DFT results

* Al3As2Sb in Cm, No. 8, ε_biax = +3% in the (001) plane: DFT (r2SCAN) calculated bandgap energy 1.39 eV
* SnHf2N4 in Imma, No. 74: PET-MAD-S 1.6 (machine-learned potential) mean atomic volume 13.1 Å³/atom
* MnTe in P6_3/mmc, No. 194: DFT (PBEsol) lattice parameter a 3.971 Å, density 7.172 g/cm^3, average nearest-neighbor distance ⟨d_NN⟩ 2.766 Å, shortest Mn–neighbor distance in the first coordination shell 2.766 Å; vs expt.: a = 4.132, c = 6.712 Å (NiAs type); MnTe (hexagonal, P63/mmc): density 6 g/cm³ (298 K)
* ScSi3 in Pm-3m, No. 221: DFT (LDA) G_Hill 52.04 GPa, E_Hill 133.9 GPa, elastic stiffness constant C11 150.9 GPa, elastic stiffness constant C12 81.13 GPa, elastic stiffness constant C44 68.05 GPa, VRH Poisson's ratio 0.286
* TaAg in Cmmm, No. 65: DFT (PBE) mean atomic volume 17.8 Å³/atom
* K2MnF4 in I4/mmm, No. 139, -1.5% [110] uniaxial strain: DFT (PBEsol) mean atomic volume 16.3 Å³/atom
* SnSi4Ge5 in Cm, No. 8: SevenNet-0 (machine-learned potential) G_Hill 24.09 GPa, E_Hill 64.28 GPa, VRH Poisson's ratio 0.334, Vickers hardness predicted by an empirical model 3.637 GPa, longitudinal acoustic velocity (polycrystalline average) 4.760 km/s, transverse acoustic velocity v_T in polycrystalline form 2.375 km/s
* Tl4MnInF9 in Pmc2_1, No. 26: PBE+U formation energy from the elements -2.41 eV per atom